Simulation summary

Within r2SCAN+rVV10, Yb3Au2Te4 [F-43m] is found to have a crystallographic density Dx of 9.44 g/cm³, a signed distance to the hull of all other phases (positive above) of 25 meV/atom, a cohesive energy per atom of 3.93 eV/atom and a DOS(EF) of 0.41 per eV per atom.
Within r²SCAN, CeTaC2 [Fd-3m] is found to have a crystallographic density Dx of 10.42 g/cm³, a signed distance to the hull of all other phases (positive above) of 51 meV/atom, a cohesive energy per atom of 7.29 eV/atom and a DOS(EF) of 0.45 per eV per atom.
SrLaRh2Si2 [P4/nmm] was studied in r2SCAN+rVV10, where its crystallographic density Dx equals 5.90 g/cm³, its signed distance to the hull of all other phases (positive above) equals 44 meV/atom, its cohesive energy per atom equals 5.47 eV/atom and its DOS(EF) equals 0.55 per eV per atom.
Within r2SCAN+rVV10, Ca3Mg5Cu2P6 [P3m1] is found to have a crystallographic density Dx of 2.97 g/cm³, a signed distance to the hull of all other phases (positive above) of 38 meV/atom and a cohesive energy per atom of 3.80 eV/atom.
Within r²SCAN, BaAl2S4 [Cccm] is found to have a crystallographic density Dx of 2.94 g/cm³, a signed distance to the hull of all other phases (positive above) of -44 meV/atom and a cohesive energy per atom of 4.74 eV/atom.
Sc2Ni2In [P4/mbm] was studied in PBE, where its crystallographic density Dx equals 6.20 g/cm³, its signed distance to the hull of all other phases (positive above) equals 0 meV/atom, its cohesive energy per atom equals 4.54 eV/atom and its DOS(EF) equals 0.62 per eV per atom.
Nb3NiSi3 [C2/m] was studied in r²SCAN, where its crystallographic density Dx equals 6.74 g/cm³, its signed distance to the hull of all other phases (positive above) equals 38 meV/atom, its cohesive energy per atom equals 6.12 eV/atom and its DOS(EF) equals 0.24 per eV per atom.
Li2BaCaH6 [Cm] was studied in r²SCAN, where its crystallographic density Dx equals 2.86 g/cm³, its signed distance to the hull of all other phases (positive above) equals 39 meV/atom and its cohesive energy per atom equals 2.70 eV/atom.
ThCr2Si2-type PrCo2Si2 was studied in r²SCAN, where its crystallographic density Dx equals 6.66 g/cm³, its signed distance to the hull of all other phases (positive above) equals -83 meV/atom and its DOS(EF) equals 0.50 per eV per atom.
Ba2Cu3TaO6 [P63/mcm] was studied in r²SCAN, where its crystallographic density Dx equals 5.76 g/cm³, its signed distance to the hull of all other phases (positive above) equals 74 meV/atom and its cohesive energy per atom equals 5.55 eV/atom.
Li11Rh7Pt4Ga22 [C2/m] was studied in r²SCAN, where its crystallographic density Dx equals 8.52 g/cm³, its signed distance to the hull of all other phases (positive above) equals 18 meV/atom, its cohesive energy per atom equals 3.80 eV/atom and its DOS(EF) equals 0.35 per eV per atom.
As measured, NbAs (tetragonal, I41md) has a density of 7.93 g/cm³. Within r2SCAN+rVV10, NbAs [P-6m2] is found to have a crystallographic density Dx of 7.98 g/cm³, a signed distance to the hull of all other phases (positive above) of 6 meV/atom, a cohesive energy per atom of 5.73 eV/atom and a DOS(EF) of 0.17 per eV per atom.
Within r²SCAN, Pd3Ga7 [Im-3m] (no spin) is found to have a crystallographic density Dx of 7.92 g/cm³, a cohesive energy per atom of 3.64 eV/atom and a DOS(EF) of 0.204 per eV per atom.
Within r2SCAN+rVV10, BaCu2O2 [I41/amd] is found to have a crystallographic density Dx of 6.08 g/cm³, a signed distance to the hull of all other phases (positive above) of 7 meV/atom and a cohesive energy per atom of 4.76 eV/atom.
Within r²SCAN, ZrPtAu [Pnma] is found to have a crystallographic density Dx of 14.82 g/cm³, a signed distance to the hull of all other phases (positive above) of 18 meV/atom, a cohesive energy per atom of 5.89 eV/atom and a DOS(EF) of 0.34 per eV per atom.
As4XeKrO6 [P1] was studied in vdW-DF3-opt2, where its crystallographic density Dx equals 3.69 g/cm³ and its signed distance to the hull of all other phases (positive above) equals 16 meV/atom.
Within r²SCAN, LaSeF [P63/mmc] is found to have a crystallographic density Dx of 6.18 g/cm³, a signed distance to the hull of all other phases (positive above) of -19 meV/atom and a cohesive energy per atom of 5.79 eV/atom.
In the lab, KCu3S2 (CsAg3S2 type, C2/m) shows a density of 4.46 g/cm³ (X-ray density, X-ray diffraction). KCu3S2 [P-3m1] was studied in r²SCAN, where its crystallographic density Dx equals 3.49 g/cm³, its signed distance to the hull of all other phases (positive above) equals -14 meV/atom and its cohesive energy per atom equals 3.67 eV/atom.
Within r²SCAN, BaCu5S4 [I-4m2] is found to have a crystallographic density Dx of 5.60 g/cm³, a signed distance to the hull of all other phases (positive above) of 34 meV/atom, a cohesive energy per atom of 4.00 eV/atom and a DOS(EF) of 0.36 per eV per atom.
Ni7B2 [C2/c] was studied in r²SCAN, where its crystallographic density Dx equals 8.54 g/cm³, its signed distance to the hull of all other phases (positive above) equals 36 meV/atom, its cohesive energy per atom equals 5.15 eV/atom and its DOS(EF) equals 0.76 per eV per atom.
Experiment gives AlSb (F-43m) a density of 4.26 g/cm³ (300 K). zinc blende AlSb was studied in r2SCAN+D4, where its crystallographic density Dx equals 4.23 g/cm³ and its signed distance to the hull of all other phases (positive above) equals -242 meV/atom.
Na4Mg3Sb2O10 [P1] was studied in r²SCAN, where its crystallographic density Dx equals 4.22 g/cm³, its signed distance to the hull of all other phases (positive above) equals 43 meV/atom and its cohesive energy per atom equals 4.42 eV/atom.
TaO(AsO4) [Pnma] was studied in r²SCAN, where its crystallographic density Dx equals 5.05 g/cm³ and its cohesive energy per atom equals 5.79 eV/atom.
In experiments on MoC (P-6m2), the density is 8.774 g/cm³ (WC type, 298 K, theoretical, from lattice constants). Within r²SCAN, gamma-MoC is found to have a crystallographic density Dx of 8.66 g/cm³, a signed distance to the hull of all other phases (positive above) of -59 meV/atom, a cohesive energy per atom of 6.77 eV/atom and a DOS(EF) of 0.19 per eV per atom.